Computed values

HSE06 hybrid DFT run on Al₄GeO₈ (C2/m, no. 12), -1% uniaxial strain along [100] finished: theoretical energy band gap = 5.97 eV
HSE06 hybrid DFT run on Sn₇C (P-43m, no. 215), +3% shear strain between [001] and [110] finished: theoretical energy band gap = 0.00 eV